| formula | symmetry | method | result |
|---|---|---|---|
| ordered AlAs$_{0.2}$Sb$_{0.8}$ | #44 | PET-OMAD-S+D3(BJ) (machine-learned potential) | shear modulus (Hill average) 29.31 GPa; Young's modulus (Hill average) 75.09 GPa; Poisson's ratio (Hill average) 0.281; Vickers hardness (empirical estimate) 4.425 GPa; longitudinal speed of sound in a polycrystal 4.729 km/s; transverse speed of sound in a polycrystal 2.610 km/s |
| RhMoTa$_6$ | #65 | SevenNet-l3i5 (machine-learned potential) | shear modulus (Hill average) 32.87 GPa; Young's modulus (Hill average) 93.62 GPa; Poisson's ratio (Hill average) 0.424; longitudinal speed of sound in a polycrystal 4.039 km/s; transverse speed of sound in a polycrystal 1.468 km/s; elastic Debye temperature 191.2 K |
| Ga$_5$N$_2$PAs$_2$ | #160 | PET-OMAD-S (machine-learned potential) | shear modulus (Hill average) 40.15 GPa; Young's modulus (Hill average) 105.0 GPa; elastic constant C11 138.3 GPa; elastic constant C12 68.40 GPa; elastic constant C13 53.94 GPa; elastic constant C33 196.1 GPa |
| HgZn5S3Se3 | P3m1 | Stillinger-Weber (force field) | shear modulus (Hill average) 29.48 GPa; Young's modulus (Hill average) 78.30 GPa; elastic constant C11 115.8 GPa; elastic constant C12 55.28 GPa; elastic constant C13 53.88 GPa; elastic constant C33 125.3 GPa |